DFT results

## potassium ammonozincate(110) surface (P$\bar{1}$, no. 2), outermost layer 2 H, subsurface H, from the bulk band edges
r2SCAN results
electron affinity χ: 1.15 eV